## O vacancy with added N near the amorphous Al2O3/amorphous InGaZnO4 interface, in the amorphous Al2O3, 0.4 Å away from interface 2
HISS results
remark: one site in one model; includes a wider rearrangement of the stack; an unsure charge correction; the same calculation in HSE06 missed its lab check
transition level above valence band of amorphous InGaZnO4 (+4/+2): 2.36 eV

## an O vacancy with added 2 H near the interface of amorphous SiO2 on amorphous InGaZnO4 (model 2), 0.4 Å into the amorphous SiO2 from interface 1
HISS results
remark: one site in one model; includes a wider rearrangement of the stack; the same calculation in HSE06 missed its lab check
transition level above valence band of amorphous InGaZnO4 (+2/0): 3.43 eV

## an O vacancy near the interface of amorphous HfO2 on amorphous InGaZnO4, 6.3 Å into the amorphous InGaZnO4 from interface 1
DFT (r2SCAN) results
remark: one site in one model; a metastable level in HSE06; the glass itself may hold the carrier; includes a wider rearrangement of the stack; the same calculation in HSE06 missed its lab check
transition level above valence band of amorphous InGaZnO4 (+1/0): 0.84 eV